bare Pt(111), surface Pt atom (bonded to 9 Pt, and to Cl of the adsorbate; level with the adsorbate-free surface's top heavy atom; one of 6 alike) beside the adsorbed product of the step SiH2Cl* → SiH2* + Cl* (earlier: SiH2Cl2 dissociates at its bond to Cl), coverage 0.94 per nm² | PBEsol ΔSCF on r2SCAN+rVV10 geometries (remark: its lab check passed, but had no case like this; the program warned about the relaxation's electronic state; the product may have lower forms) | Pt 4f7/2 core-level binding energy relative to EF (calibrated against one experimental peak): 70.95 eV | platinum 4f7/2 core-electron binding energy shift (ΔCEBE) from the same level in the substrate: -0.11 eV